Relaxed structures from a DFT study of Be on Si's site next to Ti on Si's site in SiC (P63mc); 4H polytype, on the hexagonal site of Si and the quasi-cubic site of Si

They can include metastable forms, forms that only their symmetry keeps from distorting, and reference structures, such as a clean host or a free molecule. Many lattices were held, and may come from another functional. Learned potentials proposed many of the starting structures, and made any amorphous part.

A supercell with the defect (1 Be, 80 C, 78 Si and 1 Ti atoms, net moment 2 μB), relaxed in HSE06:
160
Lattice="-6.1558 10.6622 0 7.6948 -2.6655 -10.0772 -12.3116 -5.3311 0" pbc="T T T"
Si -0.011 -5.316 -10.075
Si -1.537 -2.666 -10.075
Si 4.623 -2.649 -10.074
Si -3.069 -0.02 -10.075
Si 1.56 2.663 -10.075
Si 0.012 5.337 -10.074
C -6.156 -5.329 -8.188
C -3.079 -5.33 -8.188
C -7.693 -2.668 -8.185
C -4.616 -2.666 -8.188
C -1.537 -2.664 -8.186
C 1.539 -2.664 -8.188
C 4.619 -2.66 -8.185
C -9.233 0 -8.189
C -6.157 -0.003 -8.191
C -3.075 -0.003 -8.187
C 0.002 0.001 -8.187
C 3.079 0 -8.187
C -10.774 2.668 -8.186
C -7.698 2.666 -8.191
C -4.609 2.67 -8.169
C -1.529 2.667 -8.192
C 1.545 2.665 -8.185
C -6.157 5.336 -8.187
C -3.072 5.339 -8.193
C 0.004 5.333 -8.186
Si -4.621 -6.217 -7.555
Si -6.156 -3.557 -7.554
Si -3.077 -3.553 -7.561
Si 0 -3.552 -7.556
Si -7.695 -0.89 -7.559
Si -4.617 -0.89 -7.562
Si -1.537 -0.889 -7.556
Si 1.54 -0.888 -7.557
Si 4.618 -0.885 -7.552
Si -9.235 1.777 -7.56
Si -6.152 1.78 -7.571
Si -3.075 1.779 -7.567
Si 0.005 1.777 -7.557
Si 3.08 1.776 -7.554
Si -7.696 4.443 -7.562
Si -4.614 4.444 -7.567
Si -1.537 4.444 -7.562
Si 1.541 4.442 -7.557
Si -3.077 7.112 -7.558
Si 0 7.11 -7.556
C -7.695 -6.218 -5.661
C -9.234 -3.555 -5.661
C -6.158 -3.559 -5.658
C -3.078 -3.553 -5.666
C -10.774 -0.889 -5.662
C -7.697 -0.888 -5.665
C -4.618 -0.888 -5.664
C -1.54 -0.89 -5.661
C 1.536 -0.89 -5.664
C -12.313 1.777 -5.663
C -9.235 1.776 -5.665
C -6.16 1.775 -5.667
C -3.075 1.774 -5.665
C 0.001 1.777 -5.662
C -10.78 4.444 -5.659
C -7.696 4.442 -5.664
C -4.619 4.447 -5.665
C -1.541 4.442 -5.665
C -6.158 7.109 -5.661
C -3.081 7.108 -5.665
Si -6.156 -5.33 -5.004
Si -7.694 -2.663 -5.043
Si -4.618 -2.679 -5.042
Si -1.539 -2.665 -5.037
Si -9.234 0.001 -5.041
Si -6.157 -0.001 -5.043
Si -3.077 0 -5.039
Si 0 0.001 -5.039
Si 3.076 -0.002 -5.042
Si -10.771 2.666 -5.044
Si -7.697 2.666 -5.044
Si -4.617 2.666 -5.049
Si -1.539 2.665 -5.042
Si 1.54 2.666 -5.039
Si -9.248 5.338 -5.044
Si -6.156 5.333 -5.039
Si -3.079 5.332 -5.042
Si -0.001 5.332 -5.041
Si -4.617 7.997 -5.04
Si -1.543 7.998 -5.043
C -9.247 -5.334 -3.156
C -7.7 -2.661 -3.157
C -4.606 -2.588 -3.171
C -12.313 -0.002 -3.15
C -9.235 -0.001 -3.151
C -6.154 0.001 -3.152
C -3.075 0.004 -3.15
C -13.859 2.655 -3.157
C -10.772 2.658 -3.158
C -7.692 2.665 -3.152
C -4.618 2.663 -3.154
C -1.539 2.666 -3.151
C -9.155 5.297 -3.173
C -3.078 5.326 -3.153
C -10.774 -2.666 -3.148
C -0.002 0.001 -3.15
C -12.324 5.324 -3.125
C -6.148 5.33 -3.15
C -7.688 8 -3.147
C -4.616 7.995 -3.15
Si -10.776 -4.443 -2.519
Si -7.706 -4.438 -2.542
Si -12.312 -1.777 -2.52
Si -9.236 -1.777 -2.52
Si -6.167 -1.792 -2.509
Si -3.064 -1.781 -2.508
Si -13.852 0.884 -2.52
Si -10.774 0.885 -2.52
Si -7.702 0.883 -2.514
Si -4.614 0.887 -2.519
Si -1.536 0.891 -2.519
Si -12.313 3.541 -2.543
Si -9.251 3.549 -2.509
Si -15.388 3.553 -2.524
Si -6.153 3.556 -2.52
Si -3.078 3.551 -2.522
Be -10.882 6.161 -2.473
Si -7.687 6.232 -2.508
Si -4.61 6.22 -2.519
Si -6.15 8.889 -2.519
C -12.312 3.433 -0.665
C -13.952 6.276 -0.664
C -10.596 6.32 -0.709
C -10.791 -4.442 -0.623
C -12.311 -1.776 -0.624
C -9.24 -1.765 -0.623
C -6.156 -1.774 -0.62
C -13.858 0.87 -0.624
C -10.764 0.875 -0.623
C -7.693 0.889 -0.622
C -4.616 0.889 -0.623
C -1.537 0.897 -0.623
C -3.08 3.548 -0.624
C -15.389 3.552 -0.626
C -9.23 3.551 -0.619
C -6.152 3.554 -0.623
C -7.654 6.227 -0.62
C -4.604 6.218 -0.623
C -9.207 8.915 -0.62
C -6.149 8.889 -0.622
Ti -12.269 5.353 -0.153
Si -13.85 -2.662 -0.001
Si -10.776 -2.666 -0.002
Si -12.312 -0.004 -0.002
Si -6.155 0.003 0
Si -0.008 0.002 0.001
Si -13.862 2.642 -0.004
Si -7.69 2.664 0
Si -4.616 2.663 0
Si -15.414 5.331 -0.004
Si -9.191 5.337 -0.011
Si -3.078 5.32 0
Si -10.746 8.029 -0.01
Si -4.615 7.995 -0.002

A supercell with the defect (1 Be, 80 C, 78 Si and 1 Ti atoms), relaxed in HSE06:
160
Lattice="-6.1558 10.6622 0 7.6948 -2.6655 -10.0772 -12.3116 -5.3311 0" pbc="T T T"
Si -1.538 -2.666 -10.076
Si 4.623 -2.652 -10.074
Si 1.558 2.664 -10.074
Si 0.01 5.336 -10.073
C -6.156 -5.33 -8.19
C -3.079 -5.331 -8.189
C -7.694 -2.668 -8.187
C -4.616 -2.666 -8.189
C -1.536 -2.664 -8.187
C 1.539 -2.664 -8.188
C 4.619 -2.66 -8.186
C -9.233 0 -8.19
C -6.157 -0.002 -8.192
C -3.074 -0.002 -8.188
C 0.002 0.001 -8.187
C 3.079 0 -8.187
C -10.774 2.667 -8.187
C -7.698 2.666 -8.192
C -1.529 2.666 -8.192
C 1.545 2.665 -8.186
C -6.156 5.335 -8.188
C -3.073 5.338 -8.193
C 0.003 5.333 -8.186
C -4.61 2.669 -8.146
Si -4.621 -6.219 -7.558
Si -6.157 -3.557 -7.558
Si -3.077 -3.553 -7.564
Si 0 -3.552 -7.557
Si -7.695 -0.89 -7.561
Si -4.617 -0.888 -7.566
Si -1.538 -0.889 -7.557
Si 1.539 -0.889 -7.558
Si 4.618 -0.886 -7.554
Si -9.235 1.777 -7.561
Si -6.153 1.779 -7.565
Si -3.074 1.78 -7.562
Si 0.003 1.778 -7.558
Si 3.08 1.776 -7.556
Si -7.695 4.443 -7.565
Si -4.613 4.445 -7.562
Si -1.539 4.443 -7.562
Si 1.54 4.442 -7.558
Si -3.076 7.11 -7.56
Si -0.001 7.109 -7.557
C -7.695 -6.218 -5.662
C -9.234 -3.555 -5.662
C -6.16 -3.559 -5.662
C -3.078 -3.553 -5.668
C -10.774 -0.889 -5.662
C -7.697 -0.888 -5.666
C -4.619 -0.884 -5.668
C -1.54 -0.89 -5.661
C 1.536 -0.89 -5.664
C -12.313 1.777 -5.663
C -9.235 1.775 -5.666
C -6.161 1.775 -5.664
C -3.073 1.774 -5.66
C 0.001 1.776 -5.662
C -10.78 4.443 -5.662
C -7.693 4.44 -5.666
C -4.619 4.449 -5.661
C -1.541 4.442 -5.664
C -6.158 7.109 -5.661
C -3.081 7.108 -5.666
Si -4.621 -2.677 -5.056
Si -9.248 5.336 -5.055
Si -6.156 -5.33 -5.007
Si -7.695 -2.663 -5.045
Si -1.539 -2.665 -5.038
Si -9.234 0 -5.043
Si -6.159 -0.001 -5.044
Si -3.076 0 -5.039
Si 0 0.001 -5.04
Si 3.077 -0.002 -5.043
Si -10.771 2.665 -5.046
Si -7.698 2.664 -5.044
Si -4.617 2.666 -5.049
Si -1.538 2.666 -5.04
Si 1.54 2.665 -5.04
Si -6.156 5.334 -5.039
Si -3.079 5.333 -5.041
Si -0.001 5.332 -5.041
Si -4.616 7.997 -5.04
Si -1.542 7.998 -5.044
C -9.243 -5.333 -3.157
C -7.7 -2.661 -3.16
C -4.607 -2.554 -3.191
C -12.313 -0.002 -3.151
C -9.235 -0.001 -3.152
C -6.154 0.004 -3.153
C -0.001 0.001 -3.15
C -13.857 2.657 -3.159
C -10.771 2.658 -3.161
C -7.69 2.665 -3.153
C -4.617 2.664 -3.153
C -1.539 2.667 -3.15
C -9.135 5.284 -3.189
C -3.078 5.328 -3.152
C -4.616 7.996 -3.15
C -10.774 -2.666 -3.149
C -3.076 0.005 -3.15
C -12.315 5.328 -3.131
C -6.149 5.33 -3.149
C -7.688 8 -3.147
Si -10.774 -4.443 -2.52
Si -7.701 -4.438 -2.54
Si -12.311 -1.777 -2.519
Si -9.237 -1.777 -2.52
Si -6.175 -1.788 -2.505
Si -3.058 -1.778 -2.501
Si -13.851 0.886 -2.52
Si -10.774 0.885 -2.52
Si -7.704 0.883 -2.512
Si -4.614 0.889 -2.517
Si -1.534 0.892 -2.517
Si -12.311 3.545 -2.541
Si -9.252 3.541 -2.505
Si -15.386 3.555 -2.525
Si -6.152 3.556 -2.517
Si -3.078 3.553 -2.521
Si -7.684 6.235 -2.501
Si -4.609 6.222 -2.518
Si -6.148 8.889 -2.518
Be -10.881 6.145 -2.435
C -12.309 3.431 -0.668
C -13.954 6.281 -0.667
C -10.63 6.298 -0.693
C -10.792 -4.443 -0.624
C -12.311 -1.776 -0.625
C -9.24 -1.764 -0.624
C -6.154 -1.775 -0.621
C -13.858 0.87 -0.625
C -10.763 0.874 -0.624
C -7.693 0.889 -0.622
C -4.616 0.889 -0.622
C -1.538 0.896 -0.623
C -3.08 3.548 -0.624
C -15.388 3.553 -0.627
C -9.229 3.553 -0.62
C -6.152 3.554 -0.622
C -7.657 6.225 -0.617
C -4.605 6.219 -0.623
C -9.21 8.913 -0.617
C -6.15 8.889 -0.623
Ti -12.278 5.348 -0.121
Si -10.776 -2.666 -0.004
Si -7.706 -2.651 0
Si -12.311 -0.003 -0.004
Si -6.154 0.001 0.001
Si -0.008 0.002 0
Si -13.859 2.643 -0.007
Si -10.764 2.647 -0.001
Si -7.69 2.665 0.001
Si -4.616 2.663 0
Si -1.538 2.668 -0.002
Si -15.411 5.333 -0.006
Si -9.206 5.345 -0.013
Si -3.078 5.321 -0.001
Si -10.746 8.01 -0.015
Si -4.614 7.996 -0.003
